Computed values

MACE-MPA-0 (machine-learned potential) run on Sc6WO12 (#148) (remark: without LO-TO splitting) finished: top optical phonon = 820 cm⁻¹
CHGNet 0.3.0+D3(BJ) (machine-learned potential) run on CuGaI4 (#82), 1.5 GPa (remark: without LO-TO splitting) finished: top optical phonon = 176 cm⁻¹
rVV10 run on Tl2Ga2STe3 (#156) (remark: without LO-TO splitting) finished: top optical phonon = 254 cm⁻¹
r²SCAN run on GaAl5SbAs5 (#156), biaxial ε∥ = -1.5%, (0001) plane (remark: without LO-TO splitting) finished: top optical phonon = 396 cm⁻¹